Simulation summary

When an O atom (bonded to 2 In and 1 Ga; 3.19 Å from the defect) at an O vacancy holding two H (charge 0; as two H on metals; the missing O was bonded to 2 In and 2 Zn; nearest metals Zn at 2.1 Å, In at 2.2 Å, Zn at 2.6 Å, In at 3.2 Å and Ga at 3.4 Å) in underdense amorphous InGaZnO4 of density 5.24 g/cm³ is calculated with r²SCAN (remark: not checked against measurements; a learned potential made the glass; includes a lasting rearrangement of the glass; with the core hole its sign may differ), the O 1s binding energy shift in the initial-state approximation, relative to the O mean in the pristine film is 0.02 eV and the initial-state O 1s core-level shift (CLS) from the same atom's binding energy in the pristine structure is -0.01 eV.